formula; space group; system; functional; remark; interstitial C–vacancy binding energy without zero-point correction (positive = attractive) [eV]; trapping energy of interstitial carbon at the vacancy (positive if trapping is favourable, including r2SCAN zero-point energy) [eV]
Ti2AlN; P63/mmc; C trapped at a vacancy of N, C next to 6 Ti; PBEsol on rescaled r2SCAN geometries; "not checked against measurements; the lowest interstitial has a host atom off its site, which may take a high barrier to reach; in the undisturbed crystal it would dissolve less, bind to vacancies more strongly and perhaps move faster"; 3.74; 3.74